r2SCAN+SOC run on kesterite-type Cu2ZnGeTe4, Zr_Cu center (site 2 of 2), 1 of 8 replaced (remark: doubtful: it includes the strain energy of another functional's geometry) finished: substitution energy = -0.04 eV
GGA-PBEsol run on Au5Zn4Al (P4/mmm), Ni substituting for Zn (next to 1 Al, 8 Au and 5 Zn), 1 in 16 finished: substitution energy = 0.12 eV
r2SCAN+D3(BJ) run on GaB2P3 (Cm), As_P center (site 2 of 6), 1 of 12 replaced finished: substitution energy = 0.55 eV
r2SCAN+SOC run on Sr2CaCu2 (P4/mbm), La substituting for Ca, 1 in 6 (remark: doubtful: it includes the strain energy of another functional's geometry) finished: substitution energy = 0.23 eV
r2SCAN+D4 run on copper zinc gallium telluride CuZn2GaTe4 (I-42m), As_Te center, 1 of 20 replaced (remark: doubtful) finished: substitution energy = 0.79 eV
HSE06+D3(BJ) run on TaSn2S2Se4 (P3m1), N_S center (next to 3 Ta), 1 of 8 replaced finished: substitution energy = 0.89 eV
PET-OMat-S (machine-learned potential) run on chalcopyrite CuAlSe2, Te_Al center, 1 of 8 replaced finished: substitution energy = 3.35 eV
optB86b-vdW run on SrNi2Si2N (I4/mmm), La_Sr center, 1 of 5 replaced (remark: doubtful: it includes the strain energy of another functional's geometry) finished: substitution energy = -0.80 eV
PET-OMat-S (machine-learned potential) run on Sc3CoIn intermetallic (P63/mmc), Rh_Co center, 1 of 6 replaced finished: substitution energy = -0.65 eV
r2SCAN+rVV10 run on FeSi2 (P4/mmm), Os substituting for Fe, 1 in 8 finished: substitution energy = 0.34 eV
revTPSS run on alpha-Mg2C3, Zn_C center (2-fold site), 1 of 24 replaced (remark: doubtful: it includes the strain energy of another functional's geometry) finished: substitution energy = 4.72 eV
MACE-MPA-0+D3(BJ) (machine-learned potential) run on Cd4Zn3S4Se3 (R3m), N_S center (site 3 of 4), 1 of 12 replaced finished: substitution energy = 2.78 eV
optB86b-vdW run on Sn6Ge5Si (P3m1), Al_Ge center (site 2 of 5), 1 of 15 replaced (remark: doubtful: it includes the strain energy of another functional's geometry) finished: substitution energy = -0.33 eV
PET-OMAD-S (machine-learned potential) run on NbRu3Si2 (P4/mmm), Ta substituting for Nb, 1 in 4 finished: substitution energy = -0.18 eV
r²SCAN run on barium zirconium ruthenium oxide Ba3ZrRu2O9 (P63/mmc), Pb_Ru center, 1 of 4 replaced finished: substitution energy = 1.70 eV
r2SCAN+SOC run on hexagonal Ga2S3, Na_Ga center (site 2 of 2), 1 of 12 replaced finished: substitution energy = 0.64 eV